DFT results

- Ni$_{15}$VSi$_{4}$ (space group P4/mmm, #123): r²SCAN avg. Bader vol. (V) 8.9 Å3, avg. Bader vol. (Ni) 10.5 Å3, avg. Bader vol. (Si) 10.8 Å3
- Al$_{8}$Cu$_{4}$Zr (space group I4/mmm, #139): r²SCAN avg. Bader vol. (Zr) 16.6 Å3, avg. Bader vol. (Cu) 18.8 Å3, avg. Bader vol. (Al) 12.0 Å3
- SnZnBa$_{2}$N (space group P2$_{1}$/m, #11): r2SCAN+rVV10 avg. Bader vol. (Ba) 29.1 Å3, avg. Bader vol. (Zn) 20.9 Å3, avg. Bader vol. (Sn) 46.3 Å3, avg. Bader vol. (N) 18.6 Å3
- Pd$_{6}$Fe$_{3}$Cr (space group P2$_{1}$/m, #11): r²SCAN avg. Bader vol. (Cr) 11.0 Å3, avg. Bader vol. (Fe) 11.0 Å3, avg. Bader vol. (Pd) 16.4 Å3
- OsGaSrO$_{6}$ (space group P312, #149): r²SCAN avg. Bader vol. (Sr) 17.8 Å3, avg. Bader vol. (Ga) 7.0 Å3, avg. Bader vol. (Os) 9.5 Å3, avg. Bader vol. (O) 14.6 Å3
- Cr$_{3}$MoHf$_{2}$ (space group R$\bar{3}$m, #166): r²SCAN avg. Bader vol. (Hf) 14.9 Å3, avg. Bader vol. (Mo) 20.5 Å3, avg. Bader vol. (Cr) 15.0 Å3
- InTl$_{2}$NaCl$_{6}$ (space group P2$_{1}$/c, #14): r2SCAN+rVV10 avg. Bader vol. (Na) 8.7 Å3, avg. Bader vol. (Tl) 31.1 Å3, avg. Bader vol. (In) 13.3 Å3, avg. Bader vol. (Cl) 30.5 Å3
- GaAuAg$_{2}$ (space group Pnma, #62): r²SCAN avg. Bader vol. (Ag) 17.4 Å3, avg. Bader vol. (Au) 21.3 Å3, avg. Bader vol. (Ga) 14.4 Å3
- Tl4AlF7 (space group C2/m): r2SCAN+rVV10 avg. Bader vol. (Tl) 29.1 Å3, avg. Bader vol. (Al) 3.0 Å3, avg. Bader vol. (F) 14.0 Å3
- FeBaKO$_{3}$ (space group Cmce, #64): r2SCAN+U avg. Bader vol. (K) 20.4 Å3, avg. Bader vol. (Ba) 24.9 Å3, avg. Bader vol. (Fe) 9.7 Å3, avg. Bader vol. (O) 17.5 Å3
- CsHgSbCl6 (space group P312): r2SCAN+rVV10 avg. Bader vol. (Cs) 39.6 Å3, avg. Bader vol. (Hg) 19.8 Å3, avg. Bader vol. (Sb) 18.8 Å3, avg. Bader vol. (Cl) 33.7 Å3
- SnIn$_{14}$Sb (space group Amm2, #38): r²SCAN avg. Bader vol. (In) 26.5 Å3, avg. Bader vol. (Sn) 28.8 Å3, avg. Bader vol. (Sb) 32.3 Å3
- scheelite-type holmium vanadate: r²SCAN avg. Bader vol. (Ho) 12.4 Å3, avg. Bader vol. (V) 6.8 Å3, avg. Bader vol. (O) 12.6 Å3
- Au$_{12}$Ag$_{3}$Pt (space group P4/mmm, #123): r²SCAN avg. Bader vol. (Pt) 17.4 Å3, avg. Bader vol. (Ag) 15.1 Å3, avg. Bader vol. (Au) 17.8 Å3
- Ga$_{3}$AgCa (space group Cmcm, #63): r²SCAN avg. Bader vol. (Ca) 14.8 Å3, avg. Bader vol. (Ag) 24.5 Å3, avg. Bader vol. (Ga) 20.3 Å3
- IrMgB (space group P$\bar{6}$m2, #187): r²SCAN avg. Bader vol. (Mg) 5.9 Å3, avg. Bader vol. (Ir) 27.6 Å3, avg. Bader vol. (B) 9.1 Å3